bixbyite indium oxide, N-Zn pair (N_O–Zn_In), charge +3, spin 1/2, on the In site with 6 O at a mean 2.19 Å, about C1 symmetry, nucleus: In with 6 O at 2.12 to 2.31 Å, 3.39 Å from the atom with the most spin / PBEsol on HSE06 geometries / NQCC of ¹¹⁵In 169 MHz / integrated spin magnetization in the atom's Voronoi volume 0.009 electrons